Simulation summary

At the DFT-r2SCAN level, alpha-Bi$_{2}$Te$_{3}$ (remark: the highest of several in any direction) shows a longitudinal-optical (LO) phonon frequency at the Brillouin zone center of 142 1/cm.